compound; space group; case; theory; mean distance to the closest neighbouring atom [Å]; film thickness t from the outermost nuclear positions [Å]; minimum interatomic distance [Å]
monoclinic ZrTi₅N₆(010) surface; C2/m; 4.6-Å-thick slab; GGA-PBE; 2.082; 3.043; 2.038